Formula  Symmetry  Case  Theory  Remark  Result
V$_8$GaC$_4$  P-1  $\mathrm{v_{C}}$[0] (site 2 of 2), 26 atoms per supercell  r2SCAN  -  density of states within about 0.4 eV of the Fermi level 0.736 states/eV per atom
RbLiTe  P4/nmm  $\mathrm{Ba_{Rb}}$, 1 out of 16  r²SCAN+D3(BJ)  -  substitution energy 0.7 eV
BaTeS$_3$  Pnma  -  HSE06  -  calculated smallest direct gap 3.004 eV
KLiS(11-20) surface  P6$_3$/mmc  10.4 Å thick film  WC  -  calculated band gap 2.4 eV
TiCo2NiSi2  Pmn21  -  PBEsol  -  density of states within about 0.4 eV of the Fermi level 0.771 states/eV per atom
HfPd$_3$  R-3m  -  r2SCAN  -  calculated band gap 0.0 eV
PdAu$_4$Al  Amm2  $\mathrm{Ag_{Pd}}$, 1 out of 6  PBEsol  -  density of states within about 0.4 eV of the Fermi level 0.337 states/eV per atom
FeGeOSe  Pca2$_1$  nanosheet, 1 layer thick  HSEsol  not the ground state  largest spin moment on one atom 3.433 μB
Hf$_3$NbC$_2$Si$_2$(11-20) surface  P3m1  6.4 Å thick film  r2SCAN  -  work function 3.4 eV
MgPd$_9$Zn$_2$  P4/mmm  $\mathrm{Hg_{Zn}}$, 1 out of 8  r2SCAN  -  density of states within about 0.4 eV of the Fermi level 0.814 states/eV per atom
CdIn2SnP4  I-42m  -  r2SCAN  -  bulk modulus 67 GPa
WRh$_8$  -  (110)-oriented film, thickness ≈ 11 Å, indexed as {100} in the underlying cubic cell, Pt substituted for the outermost Rh  SG4  -  work function 5.2 eV